Calculations on the N PKA in hexagonal gallium(III) nitride in P6_3mc, no. 186 (wurtzite structure, bonded to 4 Ga, 192-atom cell at 0 K, kicked about 3° off [11-20], 38° from pointing at a bonded neighbour, on a line that passes 0.2 Å from the N atom 3.2 Å ahead) with r2SCAN molecular dynamics (remark: not checked against measurements) yield a stored energy of the relaxed damage for a recoil energy of 15.7 eV of 7.48 eV and a stored energy of the relaxed damage for a recoil energy of 17.2 eV of 7.48 eV.